| compound | space group | system | method | remark | result |
|---|---|---|---|---|---|
| ZrO2, polar orthorhombic Pca21 structure, O sublattice 3.12% vacant with no charge compensation | - | (111) film at +2% biaxial strain, Zr32O62 cell, single domain, axis 1 the long one and 3 along the polarization as counted from fluorite | r2SCAN+rVV10 | not checked against measurements | elastic constant C11 308 GPa; elastic constant C22 355 GPa; elastic constant C33 336 GPa; elastic constant C23 107 GPa; elastic constant C13 82 GPa; elastic constant C12 112 GPa |
| reaction Ti(N(CH3)2)2(NH3)Cl* → Ti(N(CH3)2)2Cl* + NH3* on N/Ti-terminated TiN(100) | - | - | RPBE//rev-vdW-DF2 | this method puts whole depositions too far uphill | reaction energy (each species adsorbed separately) 0.02 eV |
| pair of neutral Na and Sn atoms in vacuum | - | lowest electronic state found, classical scattering by the repulsive part of the potential, by centre-of-mass energy | scalar-relativistic PBE0 | not checked against measurements | momentum-transfer cross section (at 100 eV) 3.61 Å²; momentum-transfer cross section (at 300 eV) 2.18 Å²; momentum-transfer cross section (at 1000 eV) 1.06 Å²; momentum-transfer cross section (at 3000 eV) 0.502 Å² |
| prereaction complex for gas-phase formation of Al(HCOO)Cl2 and HCl from AlCl3 and HCOOH by protonolysis | - | singlet | ωB97X-D3(BJ) | - | entropy at 298 K and 1 bar relative to the separated reactants -159.7 J/(mol K); total Hirshfeld charge on the first reactant's atoms -0.25 e |
| Hf0.25Zr0.75O2 (polar orthorhombic Pca2₁) doped with Sc on 6.25% of the cation sublattice and charge-balanced by vacancies on 1.56% of O sites | - | stress-free, one quasi-random Zr23Hf7Sc2O63 cell, single domain, axis 1 the long one and 3 along the polarization as counted from fluorite | DFT-PBEsol | not checked against measurements | piezoelectric constant e33 -1.31 C/m²; piezoelectric constant e31 -1.30 C/m²; piezoelectric constant e32 -1.55 C/m²; piezoelectric constant e15 -0.21 C/m²; piezoelectric constant e24 0.72 C/m² |
| amorphous Ga-Zn oxide (Ga:Zn = 1:2) | - | O atom (bonded to 1 Ga and 3 Zn; 3.86 Å from the defect) at an O vacancy holding two H (charge +2; as one H on metal and a hydroxyl; the missing O was bonded to 2 Ga and 1 Zn; nearest metals Ga at 1.8 Å, Ga at 1.9 Å, Zn at 2.3 Å, Zn at 2.7 Å and Zn at 3.6 Å) | HSE06 on r2SCAN geometries | such values missed their lab check; a learned potential made the glass | quadrupole coupling C_Q of ¹⁷O 3.69 MHz |
| α-cristobalite SiO2(101) with 4.9 single Si-OH groups per nm² | - | reaction O-HfCl3* + H2 → O-HfHCl2* + HCl (co-reactant's ligand exchange; following O-H* + HfCl4 → O-HfCl3* + HCl; the grafted Hf is bonded to one O and one OH of the surface), 1.63 nm² cell | r2SCAN+rVV10 | not checked against measurements | adsorption energy before reaction (negative if bound) -0.07 eV; reaction energy (from the separated reactants to the separated products) 1.98 eV; reaction energy (from the separated reactants to the adsorbed products, before desorption) 1.54 eV; desorption energy of the gaseous product 0.44 eV |
| SiBCN glass (H atomic fraction 8%, model stoichiometry Si28B24N54C8H10) | - | one NH3 molecule, at one cell's bottleneck, in a ring of 6 Si, 3 B, 2 C and 7 N atoms, centred 1.44 Å from the nearest atom of the undisturbed glass, closest contact N to H 1.99 Å | PBE0-D3(BJ) on r2SCAN+rVV10 geometries | not checked against measurements; the glass is a bond-switching model; for the intact gas, which may also react with the glass | barrier to permeation (highest point of the easiest path through the glass, relative to the free gas) 0.51 eV |
| rutile modification of TiO2 | - | (001) film clamped to the lattice of MoO2, space group I-4 | r2SCAN+rVV10 | not checked against measurements | mean bond length of Ti 1.928 Å; shortest bond of Ti 1.838 Å; effective coordination number of Ti 4.9; largest displacement of Ti from its ideal site 0.24 Å; largest displacement of O from its ideal site 0.07 Å |
| a shorted capacitor of polar (Pca21) Hf0.5Zr0.5O2 (001) between O-ended RuO2(100) electrodes | - | 8 cation planes thick, ordered alloy, rutile RuO2 strained to fit the film, abrupt single-domain model, polarization counted from cubic fluorite | r2SCAN+rVV10 | not checked against measurements; sensitive to spin; the film became distorted at an interface | out-of-plane electric field in the film (negative if it opposes the polarization) -9.1 MV/cm |
| single Si vacancy at the Si-terminated (111) surface of B20 RhSi | - | ideal cut, lowest-energy termination | DFT-r2SCAN | not checked against measurements; this ideal face wouldn't be stable in equilibrium | Vineyard attempt frequency 6.0 THz; magnitude of the saddle's imaginary frequency 3.0 THz |
| Ir(111) slab with a p(2×2) array of O adatoms in threefold fcc positions (¼ monolayer) | - | surface Ir atom (bonded to H, O and 9 Ir; 1.2 Å below the adsorbate-free surface's top heavy atom; one of 2 alike) beside reacted H2 (split into 2 × H (on Ir)), coverage 0.98 per nm² | RPBE ΔSCF on r2SCAN+rVV10 geometries | other products may be lower | core-level Ir 4f7/2 binding energy (from the Fermi level, calibrated to one measured line) 60.67 eV; core-level Ir 4f7/2 binding-energy shift (relative to the substrate's own line) -0.14 eV |
| antipolar o-HfO2 (201) film (Pbca, freestanding, 3 cation layers thick) | - | indexed on a 10.0 × 5.2 × 5.0 Å cell, bare | r2SCAN+rVV10 | not checked against measurements; the film left that phase as it relaxed, and what it became depends on the search | spacing between cation layers 1 and 2 (counted from the surface, mean of both faces) 1.627 Å |
| Be-doped rock-salt MgO (1 Be replacing Mg in 16 formula units) | - | (111) film at 0% biaxial strain, space group R3m, pseudocubic axes a ≤ b ≤ c, single domain at 0 K and fixed strain | DFT-PBEsol | not checked against measurements; r2SCAN+rVV10 missed a lab check of how strain shifts anatase's soft mode; r2SCAN+rVV10 misses the rise in permittivity seen in real (Be,Mg)O films | polarization induced by 1 MV/cm (normal to the film, in the softer sense) 0.83 μC/cm²; energy density stored at 1 MV/cm (normal to the film, in the softer sense) 0.41 J/cm³ |
| cubic PtAl2 | #225 | interstitial Al | RPBE + transition-state theory with r2SCAN vibrations | the same calculation in r2SCAN missed its lab check on diffusion in compounds | log10 of the defect's own diffusion coefficient in cm²/s at 300 °C -11.3 |
| pair of neutral V and W atoms in vacuum | - | lowest electronic state found, classical scattering by the repulsive part of the potential, by centre-of-mass energy | scalar-relativistic LDA | not checked against measurements | momentum-transfer cross section (at 100 eV) 3.76 Å²; momentum-transfer cross section (at 300 eV) 2.54 Å²; momentum-transfer cross section (at 1000 eV) 1.49 Å²; momentum-transfer cross section (at 3000 eV) 0.809 Å² |
| dissociation of adsorbed MoNBr3 into adsorbed MoNBr2 and Br on Mo/N-terminated β-Mo2N(001) | - | - | harmonic transition-state theory on optB88-vdW//rev-vdW-DF2 | the same calculation in rev-vdW-DF2 missed its lab check on barriers; the barrier may be far too high, as the path may not begin at the reactant's lowest pose | log10 of the forward rate constant in s⁻¹ (200 °C) 9.4; log10 of the forward rate constant in s⁻¹ (300 °C) 9.9; log10 of the forward rate constant in s⁻¹ (400 °C) 10.3; log10 of the backward rate constant in s⁻¹ (300 °C, per site at unit coverages) 8.9 |
| gas-phase dissociative electron attachment e⁻ + SiF3(OMe) → SiF2(OMe)⁻ + F | - | - | ωB97M-V//ωB97X-D3(BJ) | not checked against measurements | thermochemical threshold energy at 0 K 4.87 eV |
| diamond cubic Si | Fd-3m | interstitial Cu, in its lowest form at each charge | DFT-r2SCAN | - | isotropic principal value of the elastic dipole (positive if it expands the crystal) (charge 0) 2.5 eV |
| surface reaction Al(CH3)3Cl_ads → Al(CH3)3_ads + Cl_ads on RhAl(110), Al/Rh termination | - | - | harmonic transition-state theory on rev-vdW-DF2 | this method missed its lab check on barriers | log10 of the backward rate constant in s⁻¹ (300 °C, per site at unit coverages) 6.5 |
| interstitial H near the interfaces of the HfO2/SiO2 stack on Si(110) | - | 1.7 Å into the amorphous SiO2 from interface 4, the lower (110) face of Si against SiO2, bonded to 1 O at charge +1, bonded to 2 Hf at charge -1, Fermi level at the VBM of Si, against H2 molecules | DFT-HSE06 | one site in one model; the H stays a proton, with its electrons on the stack's own atoms; a charge may be bound only by the small cell; not checked against measurements | formation energy (charge 0) 1.90 eV |
| bare Al(111) surface | - | surface Al atom (bonded to 9 Al, and to In of the adsorbate; 0.1 Å above the adsorbate-free surface's top heavy atom; one of 2 alike) beside reacted InMe3 (split into C2H6In (on Al) and CH3 (on Al)), coverage 0.91 per nm² | r2SCAN on r2SCAN+rVV10 geometries | other products may be lower | Bader charge of Al (ground state) 0.07 e; Bader charge of Al (with the core hole, counting its charge) -1.29 e; range of the initial-state Al 2p3/2 shifts over the like atoms (highest less lowest) 0.09 eV |
| HBr(a) + O(a) → OH(a) + Br(a) on Mo(111) | - | - | RPBE//rev-vdW-DF2 | not checked against measurements | reaction energy (each species adsorbed separately) -1.96 eV |
| regular C-C bond near the interface of SiO2 with the (0001) and (000-1) faces of 4H-SiC (model 4) | - | 1.1 Å into the 4H-SiC from interface 1, the Si face, (0001), of 4H-SiC against SiO2 | TASK | one site in one model; one charge is only metastable; the same calculation in HSE06 missed its lab check | transition level above valence band of 4H-SiC (0/-1) 3.89 eV; transition level above valence band of 4H-SiC (0/-2) 3.61 eV; transition level above valence band of 4H-SiC (-1/-2) 3.33 eV |
| wurtzite GaN with Sr on 16.7% of the cation sites and Ge on 16.7% of the cation sites | - | stress-free, one quasi-random Ga32Sr8Ge8N48 cell | r2SCAN+rVV10 | this method missed its lab check | optical permittivity perpendicular to c 5.93; optical permittivity along c 6.01 |
| the gas-phase dissociation Ti(NCO)(OMe)3⁻ → Ti(OMe)3⁻ + NCO | - | - | ωB97M-V//ωB97X-D3(BJ) | not checked against measurements | dissociation energy at 0 K 5.32 eV |
| Co(PF3)2⁺ + PF3⁻ channel in the electron-impact ion-pair dissociation of gas-phase Co(PF3)3 | - | - | PBE0-D3(BJ)//ωB97X-D3(BJ) | not checked against measurements | thermochemical threshold energy at 0 K 8.31 eV |
| bare AlN(10-10) | - | C atom (bonded to 2 H and C, and to N of the surface) of intact adsorbed C2H4, coverage 1.08 per nm² | r2SCAN on r2SCAN+rVV10 geometries | - | Bader charge of C (ground state) 0.22 e; Bader charge of C (with the core hole, counting its charge) -0.76 e; adsorbate's gain of Bader electrons with the core hole (which overstates the charge transfer) 0.62 |
| gas-phase dissociation SnCl2(NMe2)2 → SnCl(NMe2)2 + Cl | - | - | B2GP-PLYP-D3(BJ)//ωB97X-D3(BJ) | not checked against measurements | bond dissociation energy at 0 K 3.61 eV |
| clean Mo(110) vs. a-Si3N4, σ(NH2) = 4.3 nm⁻², σ(NH) = 4.3 nm⁻² | - | initial uptake of tetrakis(dimethylamido)molybdenum after the inhibitor aniline (100 Pa; a full layer wherever it stays), precursor at 10 Pa | transition-state theory on r2SCAN+rVV10 (no better than guessing on published processes) | this method missed its lab check on sticking probabilities; first steps on ideal surfaces, not a film's selectivity; one patch of a glass that a learned potential made; the reference surface relaxed to a lower form; the slab has a lower form; this approach missed its lab check on selectivity | log10 of the uptake rate on Mo(110) over that on Si3N4 (150 °C) -14.9; log10 of the uptake rate on Mo(110) over that on Si3N4 (250 °C) -12.5; log10 of the uptake rate on Mo(110) over that on Si3N4 (350 °C) -10.9 |
| glassy Ga2O3 | - | O atom (bonded to 3 Ga; 3.63 Å from the defect) at an O vacancy (charge +2; the missing O was bonded to 3 Ga; nearest metals Ga at 2.2 Å, Ga at 2.4 Å, Ga at 2.7 Å, Ga at 3.4 Å and Ga at 3.5 Å) | HSE06 on r2SCAN geometries | such values missed their lab check; a learned potential made the glass | quadrupole coupling C_Q of ¹⁷O 5.41 MHz |
| one H atom filling a single Ti vacancy 1.8 Å beneath the Si-terminated (111) facet of TiSi2 (C54) | - | axes a < b < c, H sits at the side of the vacancy, whose formation is included | RPBE on rescaled rev-vdW-DF2 geometries | the same calculation in rev-vdW-DF2 missed its lab check on pure metals; the clean surface is partly reconstructed; metastable, as the impurity lies lower away from the site | substitution energy (H taken from gaseous ½ H2, Ti returned to solid Ti) 3.17 eV; segregation energy (from the like site 4.7 Å deep, negative if this site is favored) -0.74 eV |